Calculated properties

Within r2SCAN with HSE06 band edges, O_S in GaCuSr2O3S (P4/nmm) is found to have a (0/2-) level relative to the valence band maximum of 1.48 eV and a (0/2-) level's depth below the conduction band minimum of 0.58 eV.